Calculated properties

We ran WC on a sheet of SnTiSe3Te and found that its calculated Eg is 0.00 eV.